First-principles data

We ran DFT-r2SCAN on Fe1 Ga12 Ru3 (space group Amm2, no. 38) (+2.4% biaxial strain in the (001) plane) and found that its lowest zone-center optical phonon frequency (negative if imaginary) is 63.69 1/cm. We ran SevenNet-0+D3(BJ) (machine-learned potential) on YLuPBiO8 (space group I-4m2) and found that its mean atomic volume is 13.7 Å^3/atom.